Simulation summary

Co5Fe2Ni2Si (110) surface in No. 123, 5.2 Å thick film by DFT (PBEsol) → mean nearest-neighbor separation 2.361 Å, geometric slab thickness excluding atomic radii 4.167 Å, shortest interatomic distance 2.242 Å
Sb4Zr3 in No. 139, Si dopant on a Sb site (next to 4 Sb and 6 Zr), 5% Si-doped by r2SCAN+SOC → DOS within ~0.4 eV of E_F 0.470 states/eV per atom
R-Nb2O5 (010) surface, 5.7 Å thick film by DFT (PBEsol) → ionization potential (IP) 6.3 eV [expt.: Nb2O5 (phase not stated): ionisation energy 7.79 eV]
Hf3Ni4Si4 in Immm, Zr substituting for Hf (6-fold site), 1 in 9 by r2SCAN meta-GGA → a-axis lattice constant 3.828 Å, length of lattice vector b 6.338 Å, c 12.58 Å, ⟨d⟩ from the doped site to its 6 NNs 2.721 Å, change in average atomic volume 0.235 %
TlF3 in Pnma, (010) surface, 10.6 Å film by DFT (PBEsol) → theoretical band gap 1.9 eV
AlAsIn3P3 in No. 25 by r2SCAN meta-GGA → a-axis lattice constant 4.128 Å, length of lattice vector b 8.278 Å, c 5.832 Å
GaMg2Rh in No. 194, neutral Rh self-interstitial, supercell size: 32 atoms, reference: pure elements by MACE-MPA-0 (machine-learned potential) → E_f -1.1 eV
Ca2Pd3Sb2 (100) surface in No. 12, 5.0 Å thick film by r2SCAN meta-GGA → surface energy per unit area 0.8 J/m^2
AgFrS (100) surface in No. 63, 10.7 Å thick film by DFT (PBEsol) → surface energy per unit area 0.1 J/m^2
Au6Ba2Sr in No. 162, neutral Ba vacancy, supercell size: 27 atoms, reference: pure elements by mBEEF (remark: doubtful: it includes the strain energy of another functional's geometry) → E_f 3.4 eV
InPt3Sr2Zn4 in No. 21, Al dopant on a Zn site (site 1 of 3), on 1 of 12 sublattice sites by HSE06 hybrid DFT → substitution energy -0.7 eV
BrHYb in No. 129 by r2SCAN meta-GGA → atomic volume 20 Å^3/atom
Ba3Cu2O5, (010) film, film thickness ~8 Å, plane indexed on the ordered lattice, Ca replacing the outermost Ba atoms by DFT (PBEsol) → ionization potential (IP) 3.6 eV
EuHg3 (0001) surface in No. 194, 7.6 Å thick film by DFT (PBEsol) (remark: not the ground state) → net magnetic moment μ 1.8 μB/atom
CuLa3S7Si in No. 173, In dopant on a Si site, on 1 of 4 sublattice sites by PET-OMat-S (machine-learned potential) → substitution energy 1.4 eV
TlSbF6 in C2/m by HSE12s → theoretical band gap 5.5 eV
O7PV3 (11-20) surface in No. 160, 12.0 Å thick film by r2SCAN meta-GGA → surface energy per unit area 1.6 J/m^2
Al3NiTi2, (10-10) film, ~9 Å thick, indexed on the ordered crystal's axes by WC → workfunction 3.7 eV
CoPt3 in No. 47 by DFT (PBEsol) → a-axis lattice constant 2.707 Å, length of lattice vector b 3.804 Å, c 5.475 Å
VMo2NbO8 in Cmmm, neutral Mo vacancy, 24-atom cell by DFT (PBEsol) (remark: not the ground state) → DOS within ~0.4 eV of E_F 0.410 states/eV per atom, DOS spin polarization near E_F 11.20 %, total spin moment per cell 2.392 Bohr magnetons, largest local spin magnetic moment μ_spin 1.118 Bohr magnetons
Ba5P4 (001) surface in No. 64, 16.7 Å thick film by HSE12s → theoretical direct band gap 1.217 eV
MgNi9Sb2 in No. 123, neutral antisite Ni on the Mg sublattice, supercell size: 48 atoms, reference: pure elements by r2SCAN meta-GGA (remark: doubtful) → E_f 0.7 eV
Ga2NTi3 in No. 213, P dopant on a N site, on 1 of 4 sublattice sites by PET-MAD-S 1.6 (machine-learned potential) → substitution energy 1.5 eV
Co4CuFePdPt5 in No. 6 by PBEsol+DMFT → max. long-lived d moment (PM state) 2.734 Bohr magnetons, max. d-shell μ_inst 2.911 Bohr magnetons